compound  space group  theory  result
orthorhombic La2Zn3Al  Imm2, No. 44  r2SCAN meta-GGA  states at the Fermi level per eV per atom of its element (La 5d) 1.45; states at the Fermi level per eV per atom of its element (La 4f) 0.10; states at the Fermi level per eV per atom of its element (Zn 3d) 0.015; states at the Fermi level per eV per atom of its element (Al 3p) 0.68
rhombohedral Hf3Co8Ga  R3m, No. 160  r2SCAN meta-GGA  field gradient Vzz (Ga) -0.47 ×10²¹ V/m²; field gradient's asymmetry (Ga) 0.00; quadrupole coupling size (Ga) 1.94 MHz; highest NQR line (Ga) 0.969 MHz
La5Ga2Sn5  C2/m  r2SCAN meta-GGA  states at Fermi level with spin-orbit coupling 0.47 per eV per atom
BaSr3Au3  Cmcm  r2SCAN meta-GGA  wavelength (dip in reflectance) 520 nm; reflectance (dip in reflectance) 59 %
monoclinic PtAu2Ga2Sn2  C2/m, No. 12  HSE06 hybrid DFT  calculated band gap 0.00 eV
rhombohedral ScWN3  R3c, No. 161  r2SCAN meta-GGA  electrons per atom (filled shells, Sc 3d) 1.3; band centre from the valence band top (filled shells, Sc 3d) -2.57 eV; electrons per atom (filled shells, W 5d) 3.4; band centre from the valence band top (filled shells, W 5d) -3.80 eV; electrons per atom (filled shells, N 2p) 4.1; band centre from the valence band top (filled shells, N 2p) -2.44 eV
rhombohedral CoPtSn4  R-3m, No. 166  r2SCAN meta-GGA  interband ε2 (3 eV) 19; interband ε2 (5 eV) 9.1
triclinic ZnP  P-1, No. 2  r2SCAN meta-GGA  sunlight absorbed by an opaque piece 64 %; daylight through a 10 nm film 41 %; width of hyperbolic range 0.00 eV; mean interband ε2 from 800 to 2500 nm 2.8